HSE06 run on TaSi2C3 [I-4m2] (remark: doubtful: it includes the strain energy of another functional's geometry) finished: formation energy from the elements = 0.07 eV per atom
HSE06 run on yttrium platinum telluride Y2PtTe [R-3m] finished: formation energy from the elements = -1.45 eV per atom